Calculated properties

With r2SCAN+U, we obtain for ZnMn₂CrO₆ [P1] a log moment slope with log volume of 0.34 and a hydrostatic bulk modulus of 195 GPa. With DFT (r2SCAN), we obtain for Co3Ir2Pt2 [C2/m] a log moment slope with log volume of 0.65 and a hydrostatic bulk modulus of 248 GPa. With DFT (r2SCAN), we obtain for C14 Laves phase ThMn₂ a log moment slope with log volume of 0.73 and a hydrostatic bulk modulus of 61.1 GPa. Calculations on MnNi2 [I41/amd] with DFT (r2SCAN) yield a log moment slope with log volume of 0.44 and a hydrostatic bulk modulus of 175 GPa. With DFT (r2SCAN), we obtain for Sr₈NiAu₂ [C2/m] a log moment slope with log volume of 7.72 and a hydrostatic bulk modulus of 21.3 GPa. With DFT (r2SCAN), we obtain for ZrTaCr [Imma] a log moment slope with log volume of 2.61 and a hydrostatic bulk modulus of 120 GPa. With DFT (r2SCAN), we obtain for Sc3MgHf [P21/m] a log moment slope with log volume of 0.82 and a hydrostatic bulk modulus of 60.3 GPa. With DFT (r2SCAN), we obtain for CrZnAl₂ [I4̄m2] a log moment slope with log volume of 1.17 and a hydrostatic bulk modulus of 93.3 GPa.